| crystal | space group | method | remark | result |
|---|---|---|---|---|
| HgTiVI6 | P312, no. 149 | r2SCAN+U+rVV10 shifted to the HSE06 gap | - | n_o(589 nm) 3.05; index of refraction for c-polarized light (589 nm) 2.84 |
| KBiCdCl6 | P-31c | r2SCAN+rVV10 | - | mean Bader basin volume V_Bader of K 21.7 Å3; mean Bader basin volume V_Bader of Bi 20.4 Å3; mean Bader basin volume V_Bader of Cd 15.8 Å3; mean Bader basin volume V_Bader of Cl 34.6 Å3 |
| Fr6BaF8 | Fm-3m, no. 225 | HSE06 | - | calculated minimum direct energy gap 6.29 eV; calculated SOC-corrected band gap 6.04 eV; calculated direct band gap with SOC 6.04 eV |
| Na3La2PuSe6 | C2/m, no. 12 | r2SCAN+rVV10 | - | energy above the convex hull 1 meV/atom; cohesive energy (E_coh) 4.58 eV/atom; density 5.36 g/cm3; ΔH_f (incl. SOC) -1.922 eV/atom |
| MgNb3Ir4 | P4/mmm, no. 123 | r²SCAN | - | Drude plasma frequency 6.36 eV; Fermi velocity v_F (rms) 5.47 ×10⁵ m/s; bulk resistivity × electron mean free path 7.29 ×10⁻¹⁶ Ω m²; ħω_p,min 5.65 eV; maximum Drude plasma frequency 6.68 eV; best-axis ρλ 6.48 ×10⁻¹⁶ Ω m² |
| C21H14N2OS | P-1, no. 2 | r2SCAN+rVV10 | - | nearest-neighbour C–H distance 1.08 angstrom; nearest-neighbour C–O distance 1.22 angstrom; nearest-neighbour C–N distance 1.32 angstrom; first-neighbor distance r(C–C) 1.37 angstrom; nearest-neighbour C–S distance 1.70 angstrom |
| GdNi2SiH | Cmcm, no. 63 | r²SCAN | - | absolute value of the nuclear quadrupole coupling constant of nickel 4.69 MHz; highest Ni NQR frequency 2.46 MHz; electric field gradient (EFG) V_zz at silicon nuclei -1.02 ×10²¹ V/m²; EFG asymmetry parameter η at the Si site 0.95; electric field gradient (EFG) V_zz at hydrogen nuclei 0.49 ×10²¹ V/m²; EFG asymmetry parameter η at the H site 0.09 |
| RbIn(SeO3)2 | Pnma, no. 62 | r²SCAN | - | CBM effective mass 0.51 m_e |
| HoWB4 | Pbam | r²SCAN | - | DOS effective mass m_d* of the conduction band 1.7 m_e; effective conduction band density of states (300 K) 5.4e+19 cm^-3; ΔE to next CB 0.06 eV; hole mass 0.36 m_e; effective hole mass for density of states calculations 1.1 m_e; effective density of states at the valence band edge at 300 K 2.9e+19 cm^-3 |
| Sr2MgSbO6 | Fm-3m, no. 225 | r²SCAN | - | heat of formation -2.5 eV/atom |
| BaRh3As2 | C2/m, no. 12 | r²SCAN | - | absorption cross section per unit volume of a small sphere in water from 400 to 700 nm 19 μm²/μm³; absorption cross section per unit volume of a small sphere in water from 700 to 1350 nm 5.4 μm²/μm³ |
| Y3Ga5SiO14 | P3, no. 143 | r²SCAN | - | mean atomic volume 12 Å³ per atom |
| Sc3Ni4Si4 | Immm, no. 71 | r²SCAN | - | mean atomic volume 14 Å³ per atom |
| Sc2Mg2PtAuZn2 | P-4m2, no. 115 | r²SCAN | - | density of electronic states at ε_F 0.50 per eV per atom |
| Fe2MnGe | P4/mmm, no. 123 | r²SCAN | - | mean atomic volume 12 Å³ per atom |
| SmYb4O(BO3)3 | Cm | r²SCAN | 4f levels left out | energy above the convex hull 49 meV/atom; density 7.50 g/cm3; ΔH_f (incl. SOC) -3.119 eV/atom |